Within AM05, neutral H at an interstitial site in trigonal RbCdInCl₆ in P312 (27-atom cell, chemical potentials of the pure elements) (remark: doubtful: it includes the strain energy of another functional's geometry) is found to have a formation energy of 1.52 eV. Ru substituting for Co (next to 2 Co and 10 Cu) in Co2PtCu5 in Cmmm (1 in 8) was studied in DFT-HSE06 (remark: doubtful: the cell isn't fully relaxed), where its substitution energy E_sub equals 1.14 eV.